DFT results

Cu(100) (clean surface), surface Cu atom (bonded to 8 Cu, and to Cl of the adsorbate; 0.1 Å above the adsorbate-free surface's top heavy atom; one of 5 alike) beside reacted SiH2Cl2 (split into ClH2Si (on Cu) and Cl (on Cu)), surface concentration Γ = 0.99 nm⁻² by RPBE ΔSCF on r2SCAN+rVV10 geometries (remark: its lab check passed, but had no case like this; other products may be lower) → core-level Cu 2p3/2 binding energy (from the Fermi level, calibrated to one measured line) 932.53 eV, core-level Cu 2p3/2 binding-energy shift (relative to the substrate's own line) -0.28 eV